1. BeCdSSe (P-4m2): PBEsol E_form -0.70 eV atom⁻¹
2. GeHg2Se2Si (Pc): r²SCAN (remark: doubtful: it relaxed to a cell whose proportions differ from the given one's by over 8%) E_form -0.02 eV atom⁻¹
3. RbSnScF6 (P1): r²SCAN (remark: doubtful) E_form -3.35 eV atom⁻¹
4. Hf2SSe5Sn (P3m1): rev-vdW-DF2 (remark: doubtful: it includes the strain energy of another functional's geometry) E_form -1.07 eV atom⁻¹